DFT results

r²SCAN run on VIr3 (Pm-3m) finished: calculated band gap = 0.00 eV
GW (G0W0@r2SCAN) run on Al4Sb3P (P-43m) finished: calculated band gap = 1.70 eV
HISS run on Fe2Ir(110) slab (C2/m), thickness t = 7.9 Å finished: calculated band gap = 0.00 eV
PBEsol run on Cu2GaInPd2Zr2 (P-4m2) finished: calculated band gap = 0.00 eV
HSE06 run on NiO6Y2Zn(11-20) slab (R-3), thickness t = 5.4 Å finished: calculated band gap = 2.00 eV
HSE06+D3 run on FGaS (Pnnm), sheet, 3 ML finished: calculated band gap = 4.85 eV
HSE06+D3(BJ) run on Cl3Tc (C2/m), sheet, 1-layer-thick film (remark: doubtful) finished: calculated band gap = 0.96 eV
HSE06 run on CdHgTe2 (Pnma), (001) surface, 6.0 Å film finished: calculated band gap = 1.21 eV
HSE03 run on Au4FeMnPd3 (Cm) finished: calculated band gap = 0.00 eV
r2SCAN+rVV10 run on Co2ZnSi (P4/mmm), (110) surface, 11.4 Å film finished: calculated band gap = 0.00 eV
r²SCAN run on Y4ScCu5 (P4/mmm) finished: calculated band gap = 0.00 eV
HSE06 run on NbTaTi3 (C2/m) finished: calculated band gap = 0.00 eV